[optPBE-vdW] LaPt4Zn2Al (space group R-3m), neutral Pt-on-La antisite, 32-atom cell: average DOS within approximately ±0.4 eV of the Fermi level = 0.404 states/eV per atom
[r²SCAN+SOC] CuPt4Se8 (space group R-3m, no. 166), P_Se defect (3-fold site), substitution level 1/16: average DOS within approximately ±0.4 eV of the Fermi level = 0.252 states/eV per atom
[optB88-vdW] NbSe4Te4W3 (space group P3m1, no. 156), Bi_W defect (site 2 of 3), substitution level 1/9: average DOS within approximately ±0.4 eV of the Fermi level = 0.391 states/eV per atom
[HSE06] Al2MoTi3 (space group P-3m1, no. 164), V_Al^0 defect, cell size N_atoms = 54: average DOS within approximately ±0.4 eV of the Fermi level = 0.387 states/eV per atom
[PBEsol] Al2Au3 (space group R-3m, no. 166), V_Au^0 defect (12-fold site), cell size N_atoms = 35: average DOS within approximately ±0.4 eV of the Fermi level = 0.324 states/eV per atom
[r²SCAN+rVV10] CdYb (space group Pm-3m, no. 221), Pb_Cd defect, substitution level 1/16: average DOS within approximately ±0.4 eV of the Fermi level = 5.503 states/eV per atom
[r²SCAN+D3(BJ)-ATM] PtTe2 (space group P-3m1), Ge substituting for Te, 1 in 18: average DOS within approximately ±0.4 eV of the Fermi level = 0.318 states/eV per atom
[HSE06] Hf2Mg2Pt3 (space group R-3m, no. 166), Zr_Hf defect, substitution level 1/8: average DOS within approximately ±0.4 eV of the Fermi level = 0.367 states/eV per atom